Simulation summary

| Crystal | Space group | Theory | Electric field gradient (EFG) V_zz at potassium nuclei [×10²¹ V/m²] | EFG asymmetry parameter η at the K site | K quadrupolar coupling magnitude [MHz] | Highest zero-field quadrupole resonance frequency of the K nuclei [MHz] | Electric field gradient (EFG) V_zz at scandium nuclei [×10²¹ V/m²] | EFG asymmetry parameter η at the Sc site |
|---|---|---|---|---|---|---|---|---|
| rhombohedral K3Sc3US8 | No. 166 | r2SCAN+rVV10 | -2.18 | 0.56 | 3.18 | 1.67 | 0.62 | 0.52 |